First-principles data

| Compound | Case | Theory | Remark | Result |
|---|---|---|---|---|
| Si(100)-(2×1), with one Cl on each dimer atom | etch step Cl2(g) → Cl (on a further Si) + Cl (on a further Si), with the surface's Si-Si parted (the first reaction of Cl2 near the C-Si back bond of (*Si)2CCl2; once the site has reacted with 1 Cl2; C in place of the reacting Si atom), 1.18 nm² cell | HSE06-D3(BJ)//r2SCAN+rVV10 | includes the strain of a crowded layer; its k-points omit Γ, so the gap may be too wide | calculated thin-slab bandgap (before the etch step, surface states included) 1.97 eV; position of the slab's highest filled level prior to reaction, with the vacuum level set to zero -6.54 eV; vacuum-referenced lowest unoccupied eigenvalue of the slab prior to the step -4.57 eV; calculated band gap of the thin slab at the transition state, including surface states 1.75 eV; calculated thin-slab band gap including surface states with the products adsorbed 2.09 eV |
| (101) surface of α-cristobalite SiO₂ with a single-silanol density of 4.9 nm⁻² | etch step (*O)3Si(SH) + H2O(g) → (*O)3Si(OH) + H2S(g) (H2O replacing SH), 1.63 nm² cell | r2SCAN+rVV10 | - | calculated thin-slab bandgap (before the etch step, surface states included) 5.68 eV; calculated band gap of the thin slab at the transition state, including surface states 4.72 eV; calculated E_LUMO − E_HOMO of the reacted thin slab (surface states counted, any gas product removed) 6.71 eV |
| amorphous Si₃N₄ slab bearing 4.3 NH₂ and 4.3 NH per square nanometer of surface | etch step (*N)3Si(NH2) + HCl(g) → (*N)3SiCl + NH3(g) (HCl replacing NH2), at the Si that starts bonded to N at 1.72, N at 1.75, N at 1.77 and N at 1.77 Å, whose 1.72 Å bond breaks, 1.16 nm² cell | HSE06-D3(BJ)//r2SCAN+rVV10 | one patch of a glass that a learned potential made; one site of one small amorphous model; the surface is metastable, as it has a lower form | calculated thin-slab bandgap (before the etch step, surface states included) 4.34 eV; position of the slab's highest filled level prior to reaction, with the vacuum level set to zero -5.17 eV; vacuum-referenced lowest unoccupied eigenvalue of the slab prior to the step -0.83 eV |
| (100)-oriented Si₀.₅Ge₀.₅ with a 2×1 surface whose dimer atoms each carry one H | etch step (*Si)Ge(OH)3 + H2O(g) → *SiH + Ge(OH)4(g) (H2O breaking the last Ge-Si back bond; once the site has reacted with 2 H2O), at the Ge that starts bonded to O at 1.78, O at 1.79, O at 1.80 and Si at 2.39 Å, whose 2.39 Å bond breaks, 1.22 nm² cell | HSE06-D3(BJ)//r2SCAN+rVV10 | its k-points omit Γ, so the gap may be too wide; may include the relief of strain in an etched pit; one random arrangement of the alloy | calculated E_LUMO − E_HOMO of the reacted thin slab (surface states counted, any gas product removed) 2.20 eV; highest occupied eigenvalue of the reacted slab, referenced to the vacuum level, with no gas-phase products present -5.28 eV; position of the slab's lowest empty electronic level after the step and loss of any gaseous product (vacuum level set to zero) -3.08 eV |